HSE06+D3 gives NiO2 (space group P63mc) (-1.5% biaxial strain in the (0001) plane) a unit-cell edge length a of 2.719 Å, a unit-cell edge length c of 9.244 Å, a ρ_calc of 5.088 g/cm³, a nearest-neighbor distance averaged over all atoms of 1.835 Å, a shortest Ni nearest-neighbour distance of 1.835 Å and a longest center-to-vertex distance in the Ni coordination polyhedron of 1.835 Å.